Calculated properties

ilmenite-type MgGeO3 (R-3), (11-26) surface by r²SCAN -> surface energy 1.41 J/m2
Ba3Sr6Mg6Cu6As4P8 (C2/m), (10-2) surface by r²SCAN -> surface energy 0.75 J/m2
monoclinic ordered Hg0.5Zn0.5AsP (P21/c, #14), (010) surface plane by r²SCAN -> surface energy 0.47 J/m2
CrVO4-type TiSiO4, (112) surface plane by r²SCAN -> surface energy 0.56 J/m2